First-principles data

Within HSE12, Cr3C2 (space group Cmcm) (+1% biaxial strain in the (001) plane) is found to have a density of states within about 0.2 eV of the Fermi level of 0.368 states/eV per atom.
U2CoPtSn (space group Pmc21) was studied in PBEsol+SOC (remark: doubtful), where its density of states within about 0.2 eV of the Fermi level equals 1.978 states/eV per atom, its largest spin moment on one atom equals 1.243 μB and its largest orbital moment on one atom, in size equals 1.479 μB.
Within LAK, Al2 Co1 Cu1 (space group I4/mmm) is found to have a density of states within about 0.2 eV of the Fermi level of 0.473 states/eV per atom.
Within r²SCAN+D3(BJ), Ce2GeCl2 (space group P-3m1) (at 6 GPa) is found to have a density of states within about 0.2 eV of the Fermi level of 3.434 states/eV per atom, a spin polarisation near the Fermi level of 92.90 % and a largest spin moment on one atom of 0.749 μB.
B20 manganese silicide (space group P2_13) was studied in DFT (r2SCAN), where its density of states within about 0.2 eV of the Fermi level equals 0.280 states/eV per atom, its spin polarisation near the Fermi level equals -51.62 % and its largest spin moment on one atom equals 2.252 μB. Measurements on it find an ordered moment of 0.4 μB (cubic B20, for Mn, helimagnetic ordered state).
C4 Nb1 W2 Zr1 (space group P2/m) was studied in AM05, where its density of states within about 0.2 eV of the Fermi level equals 0.356 states/eV per atom.
Within DFT-LDA, Hf3 Sn2 (space group P4/mbm) is found to have a density of states within about 0.2 eV of the Fermi level of 0.769 states/eV per atom.
Within DFT-LDA, W2FeB2 (space group P4/mbm) (+1% uniaxial strain along [001]) is found to have a density of states within about 0.2 eV of the Fermi level of 0.589 states/eV per atom, a spin polarisation near the Fermi level of -49.00 %, a largest spin moment on one atom of 1.251 μB, an energy relative to the unstrained cell of 1.181 meV/atom and a uniaxial stress, positive in tension of 2.789 GPa.
Co2 Mn1 (space group Fd-3m) (same cell size and shape as TiCo2) was studied in PBEsol+SOC, where its density of states within about 0.2 eV of the Fermi level equals 1.107 states/eV per atom, its largest spin moment on one atom equals 3.398 μB and its largest orbital moment on one atom, in size equals 0.082 μB.
Within AM05, Ge2Si (space group I4/mmm) (started as I4/mmm) is found to have a density of states within about 0.2 eV of the Fermi level of 0.421 states/eV per atom and a mean Fermi velocity of 11.88 10⁵ m/s.
ordered In0.75Al0.25P (space group R-3m) (uniaxial strain ε = +3% along [0001]) was studied in hybrid DFT (HSE06) (remark: doubtful), where its density of states within about 0.2 eV of the Fermi level equals 0.320 states/eV per atom.
YCoGa5 (space group P4/mmm) (+2.25% biaxial strain in the (001) plane) was studied in DFT (r2SCAN), where its density of states within about 0.2 eV of the Fermi level equals 0.266 states/eV per atom, its energy relative to the unstrained cell equals 9.242 meV/atom and its mean in-plane stress, positive in tension equals 3.988 GPa.